{"formula": "hexagonal ErZn5", "sg": "No. 191", "xc": "BEEF-vdW", "DOS near E_F (about ±0.2 eV) [states/eV per atom]": 1.223, "electron spin polarization in an energy window around E_F [%]": -74.07, "highest spin magnetic moment among all atomic sites [μB]": 2.441}
{"formula": "trigonal Bi2Au2Sn", "sg": "No. 156", "xc": "DFT-r2SCAN", "DOS near E_F (about ±0.2 eV) [states/eV per atom]": 0.524}
{"formula": "tetragonal Ni2AuZn", "sg": "No. 123", "xc": "MVS", "DOS near E_F (about ±0.2 eV) [states/eV per atom]": 0.835, "average v_F [10⁵ m/s]": 2.923, "electron spin polarization in an energy window around E_F [%]": -73.82, "highest spin magnetic moment among all atomic sites [μB]": 0.356}
{"formula": "tetragonal Y2MnNi4As3", "sg": "No. 115", "case": "lattice parameters set to Y2MnNi4P3 values", "xc": "DFT-PBEsol", "DOS near E_F (about ±0.2 eV) [states/eV per atom]": 0.587, "electron spin polarization in an energy window around E_F [%]": 3.59, "highest spin magnetic moment among all atomic sites [μB]": 2.742}
{"formula": "Ta3Pd2PtIn3", "sg": "P-62m", "xc": "DFT-HSE06", "DOS near E_F (about ±0.2 eV) [states/eV per atom]": 0.323}
{"formula": "rhombohedral Cu3AuSn6", "sg": "No. 166", "case": "-3% strain applied along the [0001] axis", "xc": "vdW-DF2", "DOS near E_F (about ±0.2 eV) [states/eV per atom]": 0.413}
{"formula": "rhombohedral Co3Sn2AgIn2", "sg": "No. 160", "xc": "DFT-r2SCAN", "DOS near E_F (about ±0.2 eV) [states/eV per atom]": 0.617, "electron spin polarization in an energy window around E_F [%]": -35.64, "highest spin magnetic moment among all atomic sites [μB]": 1.347}
{"formula": "ZrRuCoAl", "sg": "F-43m", "case": "on the lattice of ZrRuCoGa", "xc": "r²SCAN-L", "DOS near E_F (about ±0.2 eV) [states/eV per atom]": 0.111, "highest spin magnetic moment among all atomic sites [μB]": 0.018}
{"formula": "cubic Cs2NaZnF6", "sg": "No. 225", "case": "+1% equibiaxial strain in (111), other strain components zero", "xc": "DFT-HSE06", "remark": "doubtful: the average over energy may be far from the value at the Fermi level itself, and can even change the other way", "DOS near E_F (about ±0.2 eV) [states/eV per atom]": 0.856}
{"formula": "cubic TiFe4In", "sg": "No. 216", "case": "+0.8% isotropic strain within the (111) plane", "xc": "WC", "remark": "doubtful", "DOS near E_F (about ±0.2 eV) [states/eV per atom]": 0.651, "electron spin polarization in an energy window around E_F [%]": 12.22, "highest spin magnetic moment among all atomic sites [μB]": 1.796}
{"formula": "tetragonal Ti2Cu3", "sg": "No. 129", "case": "[100]–[001] shear strain: +3.38%", "xc": "DFT-r2SCAN", "DOS near E_F (about ±0.2 eV) [states/eV per atom]": 0.341, "electron spin polarization in an energy window around E_F [%]": -0.71, "highest spin magnetic moment among all atomic sites [μB]": 0.363, "strain-induced change in total energy [meV atom⁻¹]": 4.129, "shearing stress (τ) [GPa]": 2.859}
{"formula": "tetragonal Ru2Al3", "sg": "No. 139", "case": "external pressure of 5 GPa", "xc": "DFT-HSE06", "DOS near E_F (about ±0.2 eV) [states/eV per atom]": 0.182}
{"formula": "A15 V3Au", "sg": "No. 223", "case": "uniaxial [001] strain of +1%, laterally clamped", "xc": "MS-PBEl", "DOS near E_F (about ±0.2 eV) [states/eV per atom]": 1.582, "strain-induced change in total energy [meV atom⁻¹]": 1.365, "axial stress under uniaxial loading (tensile positive) [GPa]": 3.144}
{"formula": "monoclinic CdAsP", "sg": "No. 5", "case": "external pressure of 2 GPa", "xc": "DFT (LDA)", "DOS near E_F (about ±0.2 eV) [states/eV per atom]": 0.311}
{"formula": "hexagonal PdIrNi2Ge2", "sg": "No. 187", "xc": "MS-B86bl", "DOS near E_F (about ±0.2 eV) [states/eV per atom]": 0.614}
{"formula": "tetragonal HfRh4In2Si", "sg": "No. 123", "case": "+2% equibiaxial strain in (001), other strain components zero", "xc": "DFT-HSE06", "DOS near E_F (about ±0.2 eV) [states/eV per atom]": 0.396, "strain-induced change in total energy [meV atom⁻¹]": 15.89, "average in-plane stress (tensile positive) [GPa]": 7.742}
{"formula": "HfZrTa2NbC5", "sg": "Imm2", "case": "+3% biaxial strain in the (001) plane", "xc": "DFT (LDA)", "DOS near E_F (about ±0.2 eV) [states/eV per atom]": 0.324}
{"formula": "NbCo2NiSi5", "sg": "P3m1", "case": "+1% uniaxial strain along [1-100]", "xc": "MS1", "DOS near E_F (about ±0.2 eV) [states/eV per atom]": 0.220}
{"formula": "orthorhombic CuPt2NiAl4", "sg": "No. 65", "xc": "LAK", "DOS near E_F (about ±0.2 eV) [states/eV per atom]": 0.284}
{"formula": "tetragonal NbF4", "sg": "No. 139", "case": "+1% isotropic strain within the (001) plane", "xc": "vdW-DF3-opt1", "DOS near E_F (about ±0.2 eV) [states/eV per atom]": 0.652, "strain-induced change in total energy [meV atom⁻¹]": 2.268, "average in-plane stress (tensile positive) [GPa]": 2.941}
{"formula": "Pd2CuSn", "sg": "Fm-3m", "xc": "LDA (VWN)", "DOS near E_F (about ±0.2 eV) [states/eV per atom]": 0.398, "average v_F [10⁵ m/s]": 8.847}
{"formula": "rhombohedral Pd2Te3", "sg": "No. 166", "xc": "vdW-DF3-opt1", "DOS near E_F (about ±0.2 eV) [states/eV per atom]": 0.536}
{"formula": "HfPdCuIn", "sg": "F-43m", "xc": "DFT-PBEsol", "DOS near E_F (about ±0.2 eV) [states/eV per atom]": 0.375, "average v_F [10⁵ m/s]": 5.226, "modulus of rigidity (Hill average) [GPa]": 43.36, "Hill-averaged Young's modulus [GPa]": 118.8, "elastic stiffness coefficient c11 [GPa]": 174.7, "elastic stiffness coefficient c12 [GPa]": 141.0}
{"formula": "tetragonal Cu2PbAs2", "sg": "No. 122", "xc": "DFT-PBEsol", "DOS near E_F (about ±0.2 eV) [states/eV per atom]": 0.384}